Calculated properties

According to r²SCAN+rVV10, RhInCl6 (C2, monoclinic) has a layer height h from lowest to highest nucleus of 2.74 angstrom, an interlayer d-spacing of the bulk of 5.77 angstrom and a shortest interlayer contact of 3.56 angstrom.

According to r²SCAN+rVV10, NbTaAgS4 (P3m1, trigonal) has a layer height h from lowest to highest nucleus of 10.37 angstrom, a monolayer strain on release from the crystal of 0.0 %, an interlayer d-spacing of the bulk of 13.40 angstrom and a shortest interlayer contact of 3.60 angstrom.

According to r²SCAN+rVV10, Ni2Se (Cmcm, orthorhombic) has a layer height h from lowest to highest nucleus of 4.70 angstrom, a monolayer strain on release from the crystal of -0.4 %, an interlayer d-spacing of the bulk of 7.26 angstrom and a shortest interlayer contact of 3.62 angstrom.

At the r²SCAN+rVV10 level, Mg2IBr3 (P-3m1) shows a layer height h from lowest to highest nucleus of 3.60 angstrom, a monolayer strain on release from the crystal of 0.0 %, an interlayer d-spacing of the bulk of 6.53 angstrom and a shortest interlayer contact of 3.98 angstrom.

According to r²SCAN+rVV10, CrAgP2S6 (P2/c, monoclinic) has a layer height h from lowest to highest nucleus of 3.75 angstrom, an interlayer d-spacing of the bulk of 6.51 angstrom and a shortest interlayer contact of 3.60 angstrom.

At the r²SCAN+rVV10 level, InSe2 (C2/m, monoclinic) shows a layer height h from lowest to highest nucleus of 8.07 angstrom, an interlayer d-spacing of the bulk of 11.00 angstrom and a shortest interlayer contact of 3.75 angstrom.

According to r²SCAN+rVV10, AgPH2Se2 (C2/m) has a layer height h from lowest to highest nucleus of 4.65 angstrom, an interlayer d-spacing of the bulk of 5.92 angstrom and a shortest interlayer contact of 2.43 angstrom.

At the r²SCAN+rVV10 level, V2PdTe6 (C2/m, monoclinic) shows a layer height h from lowest to highest nucleus of 4.15 angstrom, an interlayer d-spacing of the bulk of 6.63 angstrom and a shortest interlayer contact of 3.75 angstrom.

At the r²SCAN+rVV10 level, PdNb2Se4S2 (C2/m, monoclinic) shows a layer height h from lowest to highest nucleus of 3.54 angstrom, an interlayer d-spacing of the bulk of 6.06 angstrom and a shortest interlayer contact of 3.53 angstrom.

At the r²SCAN+rVV10 level, RuBrCl5 (C2/c, monoclinic) shows a layer height h from lowest to highest nucleus of 4.07 angstrom, an interlayer d-spacing of the bulk of 5.30 angstrom and a shortest interlayer contact of 3.27 angstrom.

At the r²SCAN+rVV10 level, Zr(SeO3)2 (P-3m1) shows a layer height h from lowest to highest nucleus of 3.87 angstrom, a monolayer strain on release from the crystal of -0.4 %, an interlayer d-spacing of the bulk of 5.24 angstrom and a shortest interlayer contact of 3.33 angstrom.

At the r²SCAN+rVV10 level, Ca2O3H2 (P-3m1, trigonal) shows a layer height h from lowest to highest nucleus of 6.98 angstrom, a monolayer strain on release from the crystal of 0.4 %, an interlayer d-spacing of the bulk of 7.88 angstrom and a shortest interlayer contact of 2.18 angstrom.

At the r²SCAN+rVV10 level, Pb6LaO7Cl (C2/m) shows a layer height h from lowest to highest nucleus of 7.49 angstrom, an interlayer d-spacing of the bulk of 8.25 angstrom and a shortest interlayer contact of 3.83 angstrom.

At the r²SCAN+U+rVV10 level, FeOHCl (P21/c, monoclinic) shows a layer height h from lowest to highest nucleus of 3.63 angstrom, an interlayer d-spacing of the bulk of 5.62 angstrom and a shortest interlayer contact of 2.22 angstrom.

At the r²SCAN+rVV10 level, TaVCSe2 (P3m1) shows a layer height h from lowest to highest nucleus of 5.68 angstrom, a monolayer strain on release from the crystal of 0.0 %, an interlayer d-spacing of the bulk of 8.92 angstrom and a shortest interlayer contact of 3.74 angstrom.

According to r²SCAN+U+rVV10, TiOBr (Pmmn, orthorhombic) has a layer height h from lowest to highest nucleus of 5.61 angstrom, a monolayer strain on release from the crystal of 0.0 %, an interlayer d-spacing of the bulk of 8.50 angstrom and a shortest interlayer contact of 3.88 angstrom.

According to r²SCAN+rVV10, InHgSeBr (P3m1, trigonal) has a layer height h from lowest to highest nucleus of 5.55 angstrom, a monolayer strain on release from the crystal of -0.4 %, an interlayer d-spacing of the bulk of 8.60 angstrom and a shortest interlayer contact of 3.83 angstrom.

At the r²SCAN+rVV10 level, In2Se3 (C2/m, monoclinic) shows a layer height h from lowest to highest nucleus of 9.16 angstrom, an interlayer d-spacing of the bulk of 10.61 angstrom and a shortest interlayer contact of 3.71 angstrom.

At the r²SCAN+rVV10 level, PdTa2S6 (C2/m, monoclinic) shows a layer height h from lowest to highest nucleus of 3.63 angstrom, an interlayer d-spacing of the bulk of 5.85 angstrom and a shortest interlayer contact of 3.40 angstrom.

At the r²SCAN+rVV10 level, ScPSe4 (P-1, triclinic) shows a layer height h from lowest to highest nucleus of 5.19 angstrom, an interlayer d-spacing of the bulk of 6.91 angstrom and a shortest interlayer contact of 3.62 angstrom.

According to r²SCAN+rVV10, SiSe2 (P-4m2, tetragonal) has a layer height h from lowest to highest nucleus of 2.91 angstrom, a monolayer strain on release from the crystal of 0.0 %, an interlayer d-spacing of the bulk of 5.87 angstrom and a shortest interlayer contact of 3.88 angstrom.

At the r²SCAN+rVV10 level, In2Se5 (Cc, monoclinic) shows a layer height h from lowest to highest nucleus of 3.67 angstrom, an interlayer d-spacing of the bulk of 6.11 angstrom and a shortest interlayer contact of 3.42 angstrom.

At the r²SCAN+rVV10 level, Ga2BaBr6 (R3, rhombohedral) shows a layer height h from lowest to highest nucleus of 4.22 angstrom, a monolayer strain on release from the crystal of 0.4 %, an interlayer d-spacing of the bulk of 7.39 angstrom and a shortest interlayer contact of 3.93 angstrom.

At the r²SCAN+rVV10 level, Ca2ICl3 (C2/m, monoclinic) shows a layer height h from lowest to highest nucleus of 4.27 angstrom, an interlayer d-spacing of the bulk of 6.19 angstrom and a shortest interlayer contact of 3.89 angstrom.